{"compound": "ZnSi2S", "space_group": "R3m, rhombohedral", "system": "temperature: 300", "method": "r2SCAN+rVV10", "lattice contribution to the c-axis thermal conductivity at room temperature from Boltzmann transport theory at the r2SCAN level [W/mK]": 18.59}
{"compound": "Al6WO12", "space_group": "R-3, rhombohedral", "system": "temperature: 300", "method": "r²SCAN", "lattice contribution to the c-axis thermal conductivity at room temperature from Boltzmann transport theory at the r2SCAN level [W/mK]": 15.02}
{"compound": "ZnAlAsSe", "space_group": "Pmm2, orthorhombic", "system": "temperature: 300", "method": "r2SCAN+rVV10", "lattice contribution to the c-axis thermal conductivity at room temperature from Boltzmann transport theory at the r2SCAN level [W/mK]": 14.51}
{"compound": "CuMgHg2GaTe5", "space_group": "C222_1, orthorhombic", "system": "temperature: 300", "method": "r2SCAN+rVV10", "lattice contribution to the c-axis thermal conductivity at room temperature from Boltzmann transport theory at the r2SCAN level [W/mK]": 0.74}
{"compound": "Be3SiAs2Se2", "space_group": "P-4m2", "system": "temperature: 300, grain: 20", "method": "r²SCAN", "lattice contribution to the c-axis thermal conductivity at room temperature from Boltzmann transport theory at the r2SCAN level [W/mK]": 60.67}
{"compound": "MgGa2GeN4", "space_group": "Cmc21", "system": "temperature: 300", "method": "r2SCAN+rVV10", "lattice contribution to the c-axis thermal conductivity at room temperature from Boltzmann transport theory at the r2SCAN level [W/mK]": 99.73}
{"compound": "Co2Sn3Te3", "space_group": "R-3", "system": "temperature: 300", "method": "r²SCAN", "lattice contribution to the c-axis thermal conductivity at room temperature from Boltzmann transport theory at the r2SCAN level [W/mK]": 5.31, "lab value": "CoSn1.5Te1.5 (alloy, ternary skutterudite, rhombohedral, R-3): thermal conductivity = 0.6 W/(m K) (300 K)"}
{"compound": "Mg5Sc2O8", "space_group": "I4/mmm, tetragonal", "system": "temperature: 300", "method": "r²SCAN", "lattice contribution to the c-axis thermal conductivity at room temperature from Boltzmann transport theory at the r2SCAN level [W/mK]": 10.07, "r2SCAN gain in phonon thermal conductivity at room temperature with all elements monoisotopic [%]": 1.2}
{"compound": "chalcopyrite BeSiN2", "system": "temperature: 300", "method": "r²SCAN", "lattice contribution to the c-axis thermal conductivity at room temperature from Boltzmann transport theory at the r2SCAN level [W/mK]": 204.78}
{"compound": "half-Heusler ScPtSb", "space_group": "F-43m, cubic", "system": "temperature: 300, grain: 50", "method": "r²SCAN", "lattice contribution to the c-axis thermal conductivity at room temperature from Boltzmann transport theory at the r2SCAN level [W/mK]": 12.23, "κL/κL,bulk for a grain size of 50 nm (r2SCAN, 300 K) [%]": 41}
{"compound": "ZnSb2", "space_group": "P4_12_12, tetragonal", "system": "temperature: 300", "method": "r²SCAN", "lattice contribution to the c-axis thermal conductivity at room temperature from Boltzmann transport theory at the r2SCAN level [W/mK]": 5.16}
{"compound": "LuCuO2", "space_group": "R-3m", "system": "temperature: 300", "method": "r²SCAN", "lattice contribution to the c-axis thermal conductivity at room temperature from Boltzmann transport theory at the r2SCAN level [W/mK]": 22.73, "r2SCAN gain in phonon thermal conductivity at room temperature with all elements monoisotopic [%]": 1.0}